{"compound": "intermetallic IrCuHgGa", "space_group": "I-4m2", "method": "PET-MAD-S 1.6 (machine-learned potential)", "remark": "doubtful: it relaxed to a cell whose proportions differ from the given one's by over 8%", "lowest zone-center optical phonon frequency (negative if imaginary) [1/cm]": 96.51}
{"compound": "intermetallic Cu3Li", "space_group": "Pm-3m", "method": "optB86b-vdW", "Poisson's ratio (Voigt–Reuss–Hill average)": 0.326, "polycrystalline longitudinal sound velocity [km s⁻¹]": 4.660, "S-wave velocity of the polycrystalline material [km s⁻¹]": 2.368, "Debye temperature (elastic) [K]": 347.2}
{"compound": "PtMo2Se2Te4", "space_group": "P-6m2", "method": "rev-vdW-DF2", "density of states within about 0.2 eV of the Fermi energy [states/eV per atom]": 0.401}
{"compound": "Mg3Cd3S4Se2", "space_group": "P3m1", "system": "+1.5% (0001) biaxial strain", "method": "HSE06 hybrid DFT", "volume per atom [Å³ per atom]": 25.7}
{"compound": "BaZnGa2Ge (barium zinc gallium germanide)", "space_group": "F222", "system": "F222-ordered", "method": "PET-OMat-S (machine-learned potential)", "volume per atom [Å³ per atom]": 23.1}
{"compound": "La5ScAs6 (lanthanum scandium arsenide)", "space_group": "C2/m", "method": "PET-OMAD-S (machine-learned potential)", "remark": "without LO-TO splitting", "ω_max(Γ) [1/cm]": 165}
{"compound": "Ga2Al4Sb3As3", "space_group": "Cm", "method": "r2SCAN meta-GGA", "me* [mₑ]": 0.10}
{"compound": "FrRb2TaTe4 (francium rubidium tantalum telluride)", "space_group": "P-42c", "system": "P222-type order, 33% pairs of dissimilar atoms", "method": "r2SCAN+rVV10", "remark": "doubtful: it includes the strain energy of another functional's geometry", "enthalpy of formation [eV per atom]": -0.93}
{"compound": "stannite-type Cu2HgGeS4", "system": "-3% (110) biaxial strain", "method": "DFT (PBEsol)", "E_strain [meV atom⁻¹]": 15.37, "avg. in-plane stress (+ = tension) [GPa]": -4.266}
{"compound": "UAsTe", "space_group": "I4/mmm", "method": "MVS", "theoretical band gap Eg [eV]": 0.00, "experimental value": "band gap = 0 eV (UGeTe type, metallic, no gap)"}
{"compound": "Ba3CaGe2O8", "space_group": "P-3m1", "method": "DFT (PBEsol)", "shear modulus (VRH average) [GPa]": 43.59, "aggregate Young's modulus Y (VRH) [GPa]": 111.1, "elastic constant C11 [GPa]": 134.8, "elastic constant C12 [GPa]": 49.13, "elastic constant C13 [GPa]": 45.03}
{"compound": "GaAl3P3Bi", "space_group": "R3m", "method": "HSE06 hybrid DFT", "me* [mₑ]": 0.24}
{"compound": "intermetallic Zr3Mn2Pd", "space_group": "P4/mmm", "method": "HSE06 hybrid DFT", "theoretical band gap Eg [eV]": 0.00}
{"compound": "intermetallic Co5Mo3", "space_group": "P4/mmm", "method": "DFT (PBEsol)", "remark": "not the ground state", "enthalpy of formation [eV per atom]": 0.12}
{"compound": "Hf2ZrSnO8", "space_group": "P-42m", "method": "HSE06 hybrid DFT", "theoretical band gap Eg [eV]": 5.72}
{"compound": "Mg3Sn4GeO8", "space_group": "Pm", "system": "at 3 GPa", "method": "r2SCAN0", "theoretical minimum direct band gap [eV]": 2.012}
{"compound": "MgHgS2 (magnesium mercury sulfide)", "space_group": "Pmc2_1", "method": "SevenNet-l3i5 (machine-learned potential)", "K0 [GPa]": 47}
{"compound": "intermetallic Ti3TaCo4", "space_group": "P4/mmm", "method": "SevenNet-l3i5 (machine-learned potential)", "K0 [GPa]": 174}
{"compound": "Be2HgZnTeSe3", "space_group": "Cm", "system": "+1.6% (001) biaxial strain", "method": "r2SCAN meta-GGA", "d_max from Be to its first coordination shell [angstrom]": 2.509, "(001) out-of-plane strain [%]": -1.381}
{"compound": "Pb2ZrSnO6", "space_group": "Pm", "method": "r2SCAN meta-GGA", "volume per atom [Å³ per atom]": 14.2}
{"compound": "LaTeF", "space_group": "P4/nmm", "method": "HSE06 hybrid DFT", "remark": "doubtful: it includes the strain energy of another functional's geometry", "enthalpy of formation [eV per atom]": -2.94}
{"compound": "intermetallic CoPt", "space_group": "P-3m1", "system": "+1% (0001) biaxial strain", "method": "DFT (PBEsol)", "(0001) out-of-plane strain [%]": -0.774}
{"compound": "rock salt scandium monophosphide", "space_group": "Fm-3m", "method": "r2SCAN meta-GGA", "K0 [GPa]": 102}
{"compound": "intermetallic IrCo3Ru", "space_group": "R3m", "method": "DFT (PBEsol)", "remark": "doubtful", "density of states within about 0.2 eV of the Fermi energy [states/eV per atom]": 1.379}
{"compound": "intermetallic Mg2LaNi9", "space_group": "R-3m", "method": "TASK", "remark": "doubtful", "magnetization M [Bohr magnetons per atom]": 0.24}
{"compound": "SrCaSn2O6 (strontium calcium tin oxide)", "space_group": "P4/mmm", "method": "GW (G0W0@r2SCAN)", "theoretical band gap Eg [eV]": 3.71}
{"compound": "Al3PBi2", "space_group": "P4/mmm", "method": "DFT (PBEsol)", "remark": "without LO-TO splitting", "ω_max(Γ) [1/cm]": 294}
{"compound": "Zn3CdGa2N2O4", "space_group": "P1", "system": "uniaxial strain ε = +0.75% along [100]", "method": "r2SCAN meta-GGA", "d_max from N to its first coordination shell [angstrom]": 2.178, "⟨ε⊥⟩ [%]": -0.212}
{"compound": "Cu2HfSe3 (copper hafnium selenide)", "space_group": "C2/m", "method": "SOGGA", "remark": "doubtful: it includes the strain energy of another functional's geometry", "enthalpy of formation [eV per atom]": -0.70}
{"compound": "CdHg3Mg4S2Se6", "space_group": "Cm", "system": "-2% uniaxial strain along [010]", "method": "HSE06 hybrid DFT", "volume per atom [Å³ per atom]": 26.8}
{"compound": "intermetallic WCo2", "space_group": "C2/m", "system": "at 6 GPa", "method": "HISS", "density of states within about 0.2 eV of the Fermi energy [states/eV per atom]": 0.513}
{"compound": "CSe2", "space_group": "Pa-3", "method": "SCAN+rVV10", "mh* (harmonic average over directions) [mₑ]": 1.156}